DD-RSH-CAM predicts that B on Sn's site in Nb2NiRuSn2 in I-42d has a (−/0) acceptor level above the valence band of 0.00 eV and a (−/0) acceptor level below the conduction band of 0.29 eV.
r2SCAN with HSE06 band edges gives a S(P) center in CdP₂ in Pna2₁, orthorhombic (Wyckoff position 4a (0.01, 0.73, 0.15)) a (0/+) donor level above the valence band of 1.41 eV, a (0/+) donor level below the conduction band of 0.70 eV, a (−/0) acceptor level above the valence band of 1.48 eV and a (−/0) acceptor level below the conduction band of 0.63 eV.
HSE06 gives La on Ba's site in Ba2OTe in P4/nmm (site 2a at 0.75 0.25 0) a (0/+) donor level above the valence band of 2.58 eV and a (0/+) donor level below the conduction band of 0.02 eV.
HSE06 gives a V(N)-Y(Al) pair in wurtzite AlN in P6₃mc, hexagonal a (2+/3+) triple donor level above the valence band of 0.83 eV, a (2+/3+) triple donor level below the conduction band of 4.77 eV, a (+/2+) double donor level above the valence band of 1.24 eV, a (+/2+) double donor level below the conduction band of 4.36 eV, a (0/+) donor level above the valence band of 3.76 eV and a (0/+) donor level below the conduction band of 1.84 eV.
DD-RSH-CAM gives a N(S) center in Ag₂MgS₄Sn in P4̄2m, tetragonal a (−/0) acceptor level above the valence band of 1.17 eV and a (−/0) acceptor level below the conduction band of 0.99 eV.
HSE06 gives an Al(Ti) center in Bi₂O₇Ti₂ in C2/m, monoclinic a (−/+) transition level above the valence band of 0.85 eV and a (−/+) transition level below the conduction band of 3.00 eV.
r2SCAN with HSE06 band edges predicts that a Taᵢ center in AlO₄Ta in C2/m, monoclinic has a (4+/5+) transition level above the valence band of 2.29 eV, a (4+/5+) transition level below the conduction band of 3.45 eV, a (3+/4+) transition level above the valence band of 2.92 eV, a (3+/4+) transition level below the conduction band of 2.82 eV, a (2+/3+) triple donor level above the valence band of 3.80 eV and a (2+/3+) triple donor level below the conduction band of 1.94 eV.
HSE06 gives a Sn(Ag) center in Ag₂S₂SnTe in Imm2, orthorhombic (remark: further charges may be stable) a (0/+) donor level above the valence band of 0.92 eV and a (0/+) donor level below the conduction band of 0.01 eV.
r2SCAN with HSE06 band edges predicts that a Li(Ca) center in Ca₃HfN₆Zr₂ in C2/m, monoclinic (Wyckoff position 2a (0, 0, 0)) has a (−/0) acceptor level above the valence band of 0.00 eV and a (−/0) acceptor level below the conduction band of 1.41 eV.
HSE06 predicts that a Hᵢ center in Bi₂O₅Si in Cmc2₁, orthorhombic has a (−/+) transition level above the valence band of 3.44 eV and a (−/+) transition level below the conduction band of 0.58 eV.
HSE06 predicts that a Hᵢ center in geikielite (MgO₃Ti) has a (0/+) donor level above the valence band of 4.28 eV, a (0/+) donor level below the conduction band of 1.03 eV, a (−/0) acceptor level above the valence band of 4.50 eV and a (−/0) acceptor level below the conduction band of 0.81 eV.
HSE06 predicts that a V(Hf)-Zr(Hf) pair in HfO₂ in Pca2₁, orthorhombic (remark: Zr_Hf–v_Hf(-4) may not be converged; Zr_Hf–v_Hf can rearrange into a lower defect) has a (4−/2−) transition level above the valence band of 2.00 eV and a (4−/2−) transition level below the conduction band of 4.08 eV.
r2SCAN predicts that a Gaᵢ-N(O) pair in beta-Ga₂O₃ in C2/m, monoclinic has a (0/2+) transition level above the valence band of 3.22 eV.
DD-RSH-CAM predicts that a Baᵢ center in BaO₇P₂Zn in P1̄, triclinic (remark: further charges may be stable) has a (+/2+) double donor level above the valence band of 5.25 eV, a (+/2+) double donor level below the conduction band of 3.72 eV, a (0/+) donor level above the valence band of 6.12 eV and a (0/+) donor level below the conduction band of 2.85 eV.
r2SCAN with HSE06 band edges gives a K(Si) center in α-N₄Si₃ (6c site (0.08, 0.51, 0)) (remark: further charges may be stable) a (−/0) acceptor level above the valence band of 1.37 eV, a (−/0) acceptor level below the conduction band of 4.76 eV, a (2−/−) double acceptor level above the valence band of 3.13 eV, a (2−/−) double acceptor level below the conduction band of 3.00 eV, a (3−/2−) triple acceptor level above the valence band of 3.49 eV and a (3−/2−) triple acceptor level below the conduction band of 2.64 eV.
HSE06 gives a V(Cu) center in ordered CuAlTe₁.₅S₀.₅ in C2, monoclinic a (−/0) acceptor level above the valence band of 0.06 eV and a (−/0) acceptor level below the conduction band of 2.00 eV.